Calculated properties

Q: What does MACE-MPA-0 (machine-learned potential) give for Li3AgBi4Zr2O8Se4 [C222] (remark: doubtful: the cell and its end members may not have kept one structure)?
A: The enthalpy of mixing ΔH_mix from the I4/mmm end members Li2Bi2ZrO4Se2 and Ag2Bi2ZrO4Se2 is -1.910 meV/atom.

Q: What does PBEsol give for LiAgBi2ZrO4Se2 [I-4m2]?
A: The enthalpy of mixing ΔH_mix from the I4/mmm end members Li2Bi2ZrO4Se2 and Ag2Bi2ZrO4Se2 is -1.890 meV/atom.